Simulation summary

Q: What does r2SCAN+D3(BJ)-ATM+SOC give for neutral antisite Ag on the Zn sublattice ($\mathrm{Ag_{Zn}}$) in Ag9 Al1 Zn2 (P4/mmm) (24-site supercell)?
A: The electronic DOS in a window of about ±0.4 eV centered on the Fermi energy is 0.267 states/eV per atom.

Task: estimate the LDA result for Sn3 U1 (P4/mmm).
Answer: electronic DOS in a window of about ±0.4 eV centered on the Fermi energy 1.699 states/eV per atom and largest single-site spin moment (m$_{max}$) 1.606 Bohr magnetons

Task: estimate the HSE06 result for a neutral missing F atom ($\mathrm{V_{F}}$) in Cs1 F6 Hg1 Na1 (P312) (27-site supercell) (remark: doubtful: the run may have ended in a false, metastable or unconverged electronic or spin state).
Answer: electronic DOS in a window of about ±0.4 eV centered on the Fermi energy 0.346 states/eV per atom

Task: estimate the r2SCAN+SOC result for Ba1 Ca1 Mg1 Zn1 (F$\bar{4}$3m).
Answer: electronic DOS in a window of about ±0.4 eV centered on the Fermi energy 0.818 states/eV per atom

Task: estimate the HSE06 result for Pb substituting for Ga in L12 Fe3Ga (Pm-3m) (1 in 8).
Answer: electronic DOS in a window of about ±0.4 eV centered on the Fermi energy 0.458 states/eV per atom, spin polarization ratio near the Fermi energy -38.29 %, net spin magnetic moment per cell 68.38 Bohr magnetons and largest single-site spin moment (m$_{max}$) 3.073 Bohr magnetons

Q: What does PBEsol give for a neutral Zn vacancy (next to 3 Cu and 5 Zn) in La3Cu4Zn7 (C2/m) (28-atom cell) (remark: doubtful: it relaxed to a cell whose proportions differ from the given one's by over 8%)?
A: The electronic DOS in a window of about ±0.4 eV centered on the Fermi energy is 0.598 states/eV per atom.

Q: What does HISS give for Be12 Fe1 (I4/mmm)?
A: The electronic DOS in a window of about ±0.4 eV centered on the Fermi energy is 0.097 states/eV per atom.

Task: estimate the HISS result for In substituting for Si (site 3 of 3) in Ti3Ta3Si4 (C2) (1 in 12).
Answer: electronic DOS in a window of about ±0.4 eV centered on the Fermi energy 0.280 states/eV per atom

Q: What does HSE03 give for Ni5 Sn7 (I4mm)?
A: The electronic DOS in a window of about ±0.4 eV centered on the Fermi energy is 0.331 states/eV per atom.

Task: estimate the EV93 result for a neutral missing Cu atom ($\mathrm{V_{Cu}}$) (site 1 of 3) in Al5 Cu7 Zr1 (C2) (26-site supercell).
Answer: electronic DOS in a window of about ±0.4 eV centered on the Fermi energy 0.337 states/eV per atom

Task: estimate the PBEsol result for Al3 Ru4 W1 (I4/mmm).
Answer: electronic DOS in a window of about ±0.4 eV centered on the Fermi energy 0.385 states/eV per atom

Task: estimate the r2SCAN+SOC result for Pt2 Si1 (I4/mmm).
Answer: electronic DOS in a window of about ±0.4 eV centered on the Fermi energy 0.271 states/eV per atom